DFT results

Formula; Space group; Method; Formation energy per atom [eV/atom]
Ge3Se4O2; P1, #1; DFT-PBEsol; -0.59